At the DFT-r2SCAN level, neutral antisite P on the Co sublattice in CoLiPO₄ (C2/c) (42-site supercell) shows a net magnetic moment of the simulation cell (spin only) of 14 Bohr magnetons and a max. atomic spin moment ms of 2.574 Bohr magnetons.

According to SG4, the (010) surface of Zr5C4N (Immm) (4.6 Å film) (remark: doubtful: it includes the strain energy of another functional's geometry) has an E_surf of 1.92 J/m².

According to MACE-MPA-0 (machine-learned potential), Al₂PdAgMg (P-1) has a θD from the mean sound velocity of 269.4 K.

At the BEEF-vdW level, Pd3In7 (Im-3m) shows a density of electronic states g(E) within roughly 0.4 eV on either side of the Fermi level of 0.234 states/eV per atom.